Calculated properties

Crystal	Case	Theory	Remark	Interatomic distance between bonded O and Ga atoms [Å]	Shortest O–Zn bond [Å]	d$_{max}$(O–Zn) [Å]	H···acceptor distance of the hydrogen bond accepted from O [Å]
amorphous InGaZnO$_4$ with 6.9 OH groups/nm²	surface O atom (bonded to Ga and 2 Zn; accepting an H bond from O; 2.9 Å below the adsorbate-free surface's top heavy atom) beside intact adsorbed SiMe2(NMe2)2, surface concentration Γ = 0.86 nm⁻²	r2SCAN+rVV10	one small patch, and a learned potential made the glass; the surface is metastable, as it has a lower form; a bond of the surface opens	1.81	1.92	1.96	1.70